Formula  Functional  Remark  Result
Ta adatom on free-standing 1L 1H-WSe2 with one top-face Se atom exchanged for O  rev-vdW-DF2 on r2SCAN+rVV10 geometries  not checked against measurements; a trap on the path costs more to leave; from below, a trap on the path costs more to leave; the highest hop lies on one face, not in the crossing; assumes that the spin changes freely  permeation barrier through the sheet from the upper side, relative to the adsorption site where the atom lands 2.49 eV; E_a for penetration of the sheet from below, from the landing site 0.04 eV
single Mg atom on freestanding 1T-ZrS2 monolayer with two S vacancies at nearest sites on opposite faces  rev-vdW-DF2 on r2SCAN+rVV10 geometries  not checked against measurements; the empty opening is metastable  penetration barrier through the sheet from the landing site 1.39 eV
one Ni atom on free-standing monolayer 1H-MoSe2 with one Mo vacancy  HSE06+rVV10 on r2SCAN+rVV10 geometries  not checked against measurements; leaving the opening costs more  penetration barrier through the sheet from the landing site 0.16 eV
W single atom on pristine 1H-phase MoS2 monolayer, free-standing  RPBE on r2SCAN+rVV10 geometries  not checked against measurements; a trap on the path costs more to leave; assumes that the spin changes freely  penetration barrier through the sheet from the landing site 1.59 eV
one Cs atom on a free-standing trigonal-prismatic (1H) MoS2 monolayer lacking one S atom in the upper face and the S atom directly beneath it  RPBE on r2SCAN+rVV10 geometries  not checked against measurements; assumes that the spin changes freely  penetration barrier through the sheet from the landing site 9.40 eV
single scandium adatom on an unsupported perfect monolayer of h-BN  rev-vdW-DF2 on r2SCAN+rVV10 geometries  not checked against measurements; assumes that the spin changes freely  penetration barrier through the sheet from the landing site 4.96 eV
one Cs atom on free-standing pristine monolayer 1T-ZrS2  rev-vdW-DF2 on r2SCAN+rVV10 geometries  not checked against measurements; may not be converged  penetration barrier through the sheet from the landing site 7.24 eV
one Ir atom on free-standing monolayer 1H-MoSe2 with one Se vacancy in the upper face  rev-vdW-DF2 on r2SCAN+rVV10 geometries  not checked against measurements; from below, a trap on the path costs more to leave  permeation barrier through the sheet from the upper side, relative to the adsorption site where the atom lands 3.16 eV; E_a for penetration of the sheet from below, from the landing site 0.45 eV
single Fe atom on S-deficient freestanding monolayer 1T-TiS2, one S atom removed from the top surface  HSE06+rVV10 on r2SCAN+rVV10 geometries  not checked against measurements  permeation barrier through the sheet from the upper side, relative to the adsorption site where the atom lands 1.06 eV; E_a for penetration of the sheet from below, from the landing site 1.14 eV
single Pt atom on free-standing ML 1H-MoS2 with a pair of nearest-neighbour vacant S columns  rev-vdW-DF2 on r2SCAN+rVV10 geometries  not checked against measurements; leaving the opening costs more  penetration barrier through the sheet from the landing site 1.51 eV
one Au atom on free-standing monolayer 1H-MoS2 with one S vacancy in the upper face, at 4% biaxial tension  HSE06+rVV10 on r2SCAN+rVV10 geometries  not checked against measurements; from below, a trap on the path costs more to leave  permeation barrier through the sheet from the upper side, relative to the adsorption site where the atom lands 3.49 eV; E_a for penetration of the sheet from below, from the landing site 1.39 eV
single Sn atom on freestanding 1T-ZrS2 monolayer with two S vacancies at nearest sites on opposite faces  rev-vdW-DF2 on r2SCAN+rVV10 geometries  not checked against measurements; may not be converged; the empty opening is metastable; assumes that the spin changes freely  penetration barrier through the sheet from the landing site 0.65 eV
single Ag atom on freestanding pristine monolayer 1T-SnS2  r2SCAN+rVV10  not checked against measurements  penetration barrier through the sheet from the landing site 2.78 eV
one Ir atom on free-standing monolayer 1T-PtSe2 with one Se vacancy in the upper face  HSE06+rVV10 on r2SCAN+rVV10 geometries  not checked against measurements; may not be converged; from below, a trap on the path costs more to leave; assumes that the spin changes freely  permeation barrier through the sheet from the upper side, relative to the adsorption site where the atom lands 3.47 eV; E_a for penetration of the sheet from below, from the landing site 0.58 eV
one V atom on free-standing pristine monolayer 1T-HfSe2  RPBE on r2SCAN+rVV10 geometries  not checked against measurements  penetration barrier through the sheet from the landing site 1.93 eV
single W atom on freestanding pristine monolayer 1T-HfS2  r2SCAN+rVV10  not checked against measurements  penetration barrier through the sheet from the landing site 2.56 eV
Co adatom on free-standing 1L 1H-MoSe2 with one top-face Se atom exchanged for O  rev-vdW-DF2 on r2SCAN+rVV10 geometries  not checked against measurements; assumes that the spin changes freely  permeation barrier through the sheet from the upper side, relative to the adsorption site where the atom lands 1.15 eV; E_a for penetration of the sheet from below, from the landing site 1.41 eV
one Mo atom on free-standing monolayer 1H-WSe2 with two neighbouring Se vacancies in the upper face  HSE06+rVV10 on r2SCAN+rVV10 geometries  not checked against measurements; the top is a crossing of two electronic states; from below, a trap on the path costs more to leave; assumes that the spin changes freely  permeation barrier through the sheet from the upper side, relative to the adsorption site where the atom lands 3.57 eV; E_a for penetration of the sheet from below, from the landing site 0.43 eV